DFT results

| Formula | Space group | Method | Remark | Net magnetic moment [μB per atom] |
|---|---|---|---|---|
| Al₃ZnYLa | R3m, #160 | r²SCAN | - | 0.00 |
| ZnAuF5 | P-1 | r²SCAN | - | 0.00 |
| Pb3Zn3(TeO6)(PO4)2 | P321 | r2SCANh | - | 0.00 |
| Pt₇Na₃B₂ | R3̄m, #166 | r²SCAN | - | 0.00 |
| RaB6 | Pm-3m | r²SCAN | - | 0.00 |
| SnRh₃Mg₃ | R3m, #160 | r²SCAN | - | 0.00 |
| K3Cu8Te2S4 | C2/m | r2SCAN+rVV10 | - | 0.00 |
| Al₂MgY₃ | P3̄m1, #164 | r2SCAN+rVV10 | - | 0.00 |
| Sc₃NS₃ | Pnma, #62 | HSE | - | 0.00 |
| Sc₄AsTe₃ | P3̄m1, #164 | r2SCAN+rVV10 | - | 0.00 |
| Cu₃AsSeS₃ | Cm, #8 | r²SCAN | - | 0.00 |
| Cd₄Er | Imma, #74 | r²SCAN | 4f moments left out | 0.00 |